[ωB97M-V//r2SCAN+rVV10] SrF2(111), reaction SrI* + F* + HI(g) → SrI2* + HF(g) at a top Sr atom (originally bonded to 7 F), 1.29 nm² cell (remark: not checked against measurements; a state may be metastable): reaction energy of the ligand's uptake = -0.09 eV
[ωB97M-V//r2SCAN+rVV10] (01-12) facet of InF3, reaction In(OH)2* + F* + H2O(g) → In(OH)3* + HF(g) at a top In atom (originally bonded to 6 F), 1.17 nm² supercell (remark: not checked against measurements): reaction energy of the ligand's uptake = 0.10 eV